AgAu2 (Immm), dilute Ba solute by r²SCAN => solution energy of Ba on the Au site 0.27 eV, Au-site substitutional solution enthalpy of Ba at solute saturation 2.98 eV, volume change per Ba atom substituting for Au 22.8 Å3